polar orthorhombic HfO2 whose cation sites are 12.5% Al and 6.25% Si, with 3.12% of the O sites vacant to compensate, stress-free, one Hf26Al4Si2O62 SQS, monodomain, 1 = long axis, 3 = polarization direction with fluorite as the nonpolar reference by LDA (remark: not checked against measurements) → C11 301 GPa, C22 355 GPa, C33 356 GPa, C23 125 GPa, C13 126 GPa, C12 149 GPa
dissociative attachment of a free electron to WOS (gas phase, products WO⁻ and S) by r2SCAN-D4//ωB97X-D3(BJ) (remark: not checked against measurements; a ground state's spin is unsure) → E_th (thermochemical, 0 K) 4.24 eV
free pair of neutral xenon and cesium atoms, lowest-lying state found, measured from the free-atom dissociation limit by scalar-relativistic LDA (remark: not checked against measurements) → V(r = 3.75 Å) -0.028 eV, V(r = 4 Å) -0.048 eV
wurtzite GaN containing 33.3 at.% lutetium relative to total cations, stress-free, Ga32Lu16N48 SQS supercell, one configuration by r2SCAN+rVV10 → CN_eff(Ga) 4.0, d_mean(Ga), bond length 1.969 angstrom, CN_eff(Lu) 4.0, d_mean(Lu), bond length 2.168 angstrom, CN_eff(N) 3.7, d_mean(N), bond length 2.012 angstrom
amorphous In-Ga oxide (In:Ga = 1:1), Ga atom (neighbours O at 1.81, 1.83 and 1.90 Å; nearest metal Ga at 2.88 Å; 1.77 Å from the defect) with the most spin in its sphere at an O vacancy (charge +1; the missing O was bonded to 1 In and 2 Ga; nearest metals Ga at 1.8 Å, Ga at 1.9 Å, In at 2.3 Å, In at 3.5 Å and Ga at 3.6 Å) by r²SCAN (remark: not checked against measurements; a learned potential made the glass; this method's Ga and In couplings were 30 to 70% too small in two measured radicals; the isotropic part lacks core polarization; this form is never the stable one in HSE06) → ⁶⁹Ga isotropic hyperfine coupling constant 1076 MHz, smallest-magnitude principal value of the ⁶⁹Ga hyperfine tensor 1019 MHz, ⁶⁹Ga hyperfine principal value (intermediate in magnitude) 1025 MHz, ⁶⁹Ga hyperfine principal value (largest in magnitude) 1185 MHz
gaseous MeSO3H, name: methanesulfonic acid by ωB97M-V//ωB97X-D3(BJ) → ionisation energy (vertical) 11.73 eV, IE_ad 10.85 eV
Pt(MeCp)Me3 adsorbed on fluorinated α-Al2O3(0001), with 15.3 bridging F per nm², coverage 0.73 per nm², intact by r2SCAN+rVV10 → smallest interatomic distance between non-bonded adsorbate H and surface F atoms 2.41 angstrom
Rh deposition on the (211) face of Rh via thermal ALD half-cycles of Rh(acac)3 and B2H6, doses: 10 Pa for 2 s then 100 Pa for 10 s, with 5 s purges, acac: acetylacetonate by a mean-field microkinetic model on optB88-vdW//rev-vdW-DF2 (worse than guessing on published processes) (remark: this model missed its lab check; every site acts as a step edge in the model; the model has no sink for the precursor's carbon, so any that stays limits growth; saturation is unsure, as dense layers rebuild the surface; no growth of Rh, with solid B favoured; that may be false, as this functional puts deposition too far uphill) → net growth per cycle (GPC) of Rh at 200 °C 0.00 atoms/nm², net growth per cycle (GPC) of Rh at 300 °C 0.00 atoms/nm², net growth per cycle (GPC) of Rh at 400 °C 0.00 atoms/nm²